Calculated properties

Formula  System  Functional  C-H distance in the transition state (breaking bond) [Å]  Magnitude of the transition state's imaginary frequency (rigid slab) [cm-1]  Net Bader charge on the adsorbate in the transition state [e]  Zero-point correction to the forward barrier [eV]
reaction Ru(dmbd)* → Ru(CH3C(CH)C(CH2)CH3)* + H* on Ru(10-11)  dmbd: 2,3-dimethylbutadiene  rev-vdW-DF2  1.61  814  -0.37  -0.15